First-principles data

Ca3CdO4 (Pmmm), -1.5% biaxial (001) strain at constant perpendicular cell length | r2SCAN meta-GGA | mean distance to the nearest neighbour 2.350 Å | shortest distance from O to its first shell of neighbours 2.349 Å | longest distance from O to its first shell of neighbours 2.381 Å
LaSc2NC2 (P-3m1) | r2SCAN meta-GGA | volume 14.5 Å³ per atom